Computed values

| Formula | Symmetry | System | Theory | Remark | Result | experimental value |
|---|---|---|---|---|---|---|
| hexagonal ZrRu6Ge3Si3 | P-6m2, hexagonal | - | GGA-PBE | - | formation energy -0.27 eV/atom | - |
| Mo2S3Te | P3m1 | +1.5% uniaxial strain along [0001] | PBE+D3(BJ) | - | lattice constant a 3.228 Å; lattice constant c 12.64 Å; density 6.049 g/cm³; mean distance to the nearest neighbour 2.459 Å; shortest distance from S to its first shell of neighbours 2.398 Å; longest distance from S to its first shell of neighbours 2.421 Å | - |
| ScGa3O6 | P-3m1 | - | MACE-MPA-0 (machine-learned potential) | - | bulk modulus 174 GPa | - |
| trigonal PdAu3Sn | P3m1, trigonal | - | revPBE | - | density of states within about 0.2 eV of the Fermi level 0.419 states/eV per atom | - |
| tetragonal Cs3MnF7 | P4/mbm, tetragonal | - | PBE+U | - | lattice constant a 8.574 Å; lattice constant c 6.314 Å | a = 8.369, c = 6.233 Å (K3SiF7 type) |
| orthorhombic Ba3MnP3 | Cmce, orthorhombic | - | GGA-PBE | - | largest spin moment on one atom 3.350 μB | - |
| trigonal HfNb2CN2 | P3m1, trigonal | - | r²SCAN | - | lattice constant a 3.169 Å; lattice constant c 7.757 Å; density 9.955 g/cm³; mean distance to the nearest neighbour 2.225 Å | - |
| BiSbS3 | - | sheet, -1.6% biaxial strain in its plane | r²SCAN | doubtful | electron affinity 5.05 eV | - |
| orthorhombic SiO2 | Cmcm, orthorhombic | +1% biaxial strain in the (100) plane, other dimensions held | non-SCC DFTB (tight binding) | - | energy relative to the unstrained cell 3.368 meV/atom; mean in-plane stress, positive in tension 2.966 GPa | - |
| trigonal Ge2BiGaTe5 | P3m1, trigonal | - | revTPSS | - | density of states within about 0.2 eV of the Fermi level 0.375 states/eV per atom | - |
| trigonal YScInN3 | P3m1, trigonal | - | optB88-vdW | - | calculated smallest direct gap 2.080 eV | - |
| orthorhombic W2TeO9 | Cmmm, orthorhombic | - | MACE-MPA-0 (machine-learned potential) | - | volume 15.4 Å³/atom | - |